crystal; symmetry; method; remark; result
Li2BiAsCl12; P-1; r2SCAN+SOC; -; average electron effective mass 1.53 m0
Hf3Ta2Nb2N7; R3m; PET-OMAD-S (machine-learned potential); without LO-TO splitting; ω_max(Γ) 597 cm⁻¹